According to PBEsol+DMFT, Fe4Co3Ni (I4/mmm) has a maximum PM-phase persistent d-shell moment of 2.307 μ_B and a largest instantaneous d-electron local moment of 2.609 μ_B.
According to r2SCAN+D3(BJ), OsCl2F6 (R-3) has a spin polarization near the Fermi level of 99.94 % and a highest spin magnetic moment among all atomic sites of 1.804 μ_B.
According to vdW-DF-C09, ZnHgSSe (P3m1) (-3% biaxial strain parallel to (10-10)) has a lowest Γ-point phonon frequency excluding acoustic modes (imaginary reported as negative) of 17.94 cm^-1.
According to DFT-r2SCAN, CrNb2CN2 (P-3m1) has a formation energy from the elements of -0.91 eV atom⁻¹.
At the r2SCAN+D3(BJ) level, CaRuAs (P4/nmm) shows a c33 of 91.73 GPa, a c44 of 40.41 GPa and a ν_VRH of 0.262.
At the TM level, Zr3MoSe6 (R-3) shows an electronic density of states near the Fermi level (within about 0.2 eV) of 0.467 states/eV per atom, a spin polarization near the Fermi level of -1.77 % and a highest spin magnetic moment among all atomic sites of 1.424 μ_B.
At the DFT-PBEsol level, MnNi5Fe2 (I4/mmm) shows a magnetic moment per atom of 1.41 μB per atom.
At the DFT-PBEsol level, Co7Sn (Fm-3m) (uniaxial strain ∥ [110]: +2.4%, transverse dimensions constant) shows an energy relative to the unstrained structure of 6.680 meV per atom and a uniaxial tensile stress (negative in compression) of 7.489 GPa.
At the DFT-r2SCAN level, TiZr3S6Se2 (R-3m) shows a bulk modulus B_0 of 46 GPa.
According to AM05, Mn2Mo3Pt2Ni3 (P4/mmm) (lattice fixed to that of Mn2Fe3Pt2Ni3) has a magnetic moment per atom of 0.66 μB per atom.
According to r2SCANh, Rb2PdSSe (Imm2) has a theoretical band gap of 1.91 eV.
According to LAK, Sr2MnReO6 (Fm-3m) (at 4 GPa) (remark: doubtful) has a theoretical band gap of 0.00 eV.
According to rVV10, C4H6N6S3 (C2/c) (remark: doubtful) has an average electron effective mass of 5.92 mₑ.
At the DFT-PBEsol level, KNa2Bi (Pmmn) (remark: without LO-TO splitting) shows a maximum zone-center phonon frequency (no LO-TO splitting) of 178 cm^-1.
At the DFT (LDA) level, C11b Cr2Al shows an electronic density of states near the Fermi level (within about 0.2 eV) of 0.864 states/eV per atom and a mean carrier speed at the Fermi energy of 2.725 10⁵ m/s.
According to DFT-r2SCAN, K3TaSe3Te (Cmc21) has a volume of 34.6 Å^3/atom.